* Ag2S2O7 (P-1), (010) surface, ending in O over O: r2SCAN direction-averaged surface stress (tensile positive) 0.5 N/m
* GdCd2 (P6/mmm), (0001) surface, ending in half a plane of Gd over 2 Cd: r2SCAN direction-averaged surface stress (tensile positive) 0.0 N/m
* Ti3P-type Nb3Si (P42/n), (001) surface, ending in Nb over Nb and NbSi: r2SCAN direction-averaged surface stress (tensile positive) 1.9 N/m
* Ba3P2(110) surface (#122), top layer half a layer of Ba, then Ba2P2, P, Ba, 2 P, Ba, P, Ba2P2, 6 Ba and Ba2P2: r2SCAN+rVV10 direction-averaged surface stress (tensile positive) 0.1 N/m